DFT results

Ni(tmeda)Cl2 adsorbed on Al-terminated Ni2Al3(10-11) (tmeda: tetramethylethylenediamine) was studied in rev-vdW-DF2, where its longest Ni-Cl bond length within the adsorbate equals 2.54 Å.